the gas-phase ion-pair formation e⁻ + SiMe(NH2)3 → SiMe(NH2)2⁺ + NH2⁻ + e⁻ by PBE0-D3(BJ)//ωB97X-D3(BJ) (remark: not checked against measurements) → thermochemical onset at 0 K 9.50 eV
Cu2Cd Laves phase [P63/mmc] by PBEsol + Boltzmann transport (remark: the same calculation in r2SCAN missed its lab check) → a-axis phonon-limited resistivity at 295 K 6.21 uOhm cm, electron-phonon resistivity at 295 K along [001] 7.96 uOhm cm, ρph,avg at 295 K (average over directions) 6.70 uOhm cm
O vacancy with added N near the amorphous HfO2/amorphous InGa3Zn2O8 interface, 0.1 angstroms inside the HfO2 (amorphous) from interface 2 by TASK (remark: one site in one model; includes a wider rearrangement of the stack; the same calculation in HSE06 missed its lab check) → (+1/-1) charge transition level above the VBM of amorphous InGa3Zn2O8 1.10 eV
the reaction Ti(N(CH3)2)4* + H* → Ti(N(CH3)2)3* + HN(CH3)2* on Si-terminated C49-TiSi2(021) (axes a < c < b) by harmonic transition-state theory on RPBE//rev-vdW-DF2 (remark: the saddle is only one stage's, and another may be higher; DFT didn't follow the whole path) → log10(kf/s⁻¹) at 200 °C, per site at unit coverages 7.8, log10(kf/s⁻¹) at 300 °C, per site at unit coverages 9.0, log10(kf/s⁻¹) at 400 °C, per site at unit coverages 9.8, log10 of the site-normalized backward rate constant in s⁻¹ at unit coverages, 300 °C 0.2
Al2O3/Si(001), Al atom (bonded to 5 O at 1.76 to 1.97 Å; 1.9 Å from the defect's centre; 2.1 Å into the amorphous Al2O3 from the interface) at an O vacancy (charge 0; 0.2 Å into the amorphous Al2O3 from the interface) in a stack by HSE06 ΔSCF (remark: atoms' shifts narrowly missed their lab check; one small model of the interface; includes a wider rearrangement of the stack; the frozen core made Al's shifts 12% off in test molecules) → defect-induced shift in the Al 2p binding energy of the same atom -0.10 eV
aqueous cleavage of the Si-O bond of Si(OH)3-OCH3 (a cluster model of deposited SiO2) by HF2⁻, extra explicit waters: 3, etchant: 1 M, mechanism: associative by B3LYP-D4/C-PCM (remark: this method missed its lab check) → free-energy increase ΔG at 25 °C between the two states identified by ωB97M-V as setting the barrier 60.2 kJ/mol
Ru (0001), bare, (1-ethyl-1,4-cyclohexadiene)(ethylbenzene)ruthenium adsorbed, cell footprint 1.01 nm² by r²SCAN+rVV10 (remark: crowded by its periodic images; the adsorbed molecule has a nearly broken bond) → molecular adsorption energy (negative if bound) -3.40 eV
amorphous Al2O3 with 7.2 F per nm², reaction Al* + F* + Al(CH3)3(g) → Al(CH3)* + AlF(CH3)2(g) at a top Al atom (originally bonded to 2 O and 2 F), 1.11 nm² cell by rev-vdW-DF2//r²SCAN+rVV10 (remark: not checked against measurements; one patch of a glass that a learned potential made; the surface is metastable, as it has a lower form) → ΔE of ligand uptake -0.31 eV
free pair of neutral xenon and barium atoms, spin treatment: unrestricted, state: lowest found by scalar-relativistic r²SCAN → number of excess majority-spin electrons at a distance of 1.5 Å 4, number of excess majority-spin electrons at a distance of 1.6 Å 4, number of excess majority-spin electrons at a distance of 1.8 Å 0.00, number of excess majority-spin electrons at a distance of 2 Å 0.00, number of excess majority-spin electrons at a distance of 2.2 Å 0.00, number of excess majority-spin electrons at a distance of 2.4 Å 0.00
amorphous In-Ga-Zn oxide (In:Ga:Zn = 1:4:1), Ga atom (with a share of the trapped electrons; neighbours O at 1.86, 1.89 and 1.97 Å; nearest metal In at 2.77 Å; 1.41 Å from the defect) at an O vacancy holding one H (charge -1; as H on metal; the missing O was bonded to 1 In and 2 Ga; nearest metals Ga at 1.4 Å, In at 1.9 Å, Ga at 2.1 Å, In at 3.4 Å and Ga at 3.5 Å) by r²SCAN (remark: a learned potential made the glass; metals trap two of the electrons, and in HSE06 such forms are almost never as stable as charge +1) → additional s electron count in the atom's sphere compared with its defect-free value 0.08
In-Ga-Zn oxide (amorphous, 2:1:1 metal atomic ratio), O atom (of a hydroxyl; neighbours Zn at 2.02 Å (which has 4 O), Zn at 2.09 Å (5 O), In at 2.17 Å (6 O); H at 0.996 Å; 1.0 Å from the defect) at interstitial H (charge +1; as a hydroxyl; nearest metals Zn at 2.4 Å, In at 2.6 Å, Zn at 2.6 Å, Ga at 2.7 Å and In at 2.8 Å) by HSE06 on r²SCAN geometries (remark: such values missed their lab check; a learned potential made the glass; includes a lasting rearrangement of the glass) → C_Q(¹⁷O) -3.72 MHz, EFG asymmetry parameter η 0.43
free pair of neutral gallium and krypton atoms, lowest state found, V(r)/(Z_1Z_2e²/4πε_0r) by scalar-relativistic r²SCAN (remark: not checked against measurements) → screening function at an interatomic distance of 3.25 Å -8.19e-07